Computed values

formula  case  method  remark  long-range diffusion barrier relative to the most stable site, q = +1 [eV]
H interstitial defect in amorphous InGaZnO4, cooling rate = 3 K/ps  average of all samples  DD-PBE0  a learned potential made the glass; the activation energy is too high, to judge by measurements  1.32